Calculated properties

r2SCAN+rVV10 gives trigonal Cl6InPaRb [P-31c] a mean Bader charge (Rb) of 0.88 e, a mean Bader charge (In) of 0.85 e, a mean Bader charge (Pa) of 2.49 e and a mean Bader charge (Cl) of -0.70 e. DFT (r2SCAN) predicts that K2Zn3S4 [Ibam] has a mean Bader charge (K) of 0.84 e, a mean Bader charge (Zn) of 0.92 e and a mean Bader charge (S) of -1.11 e.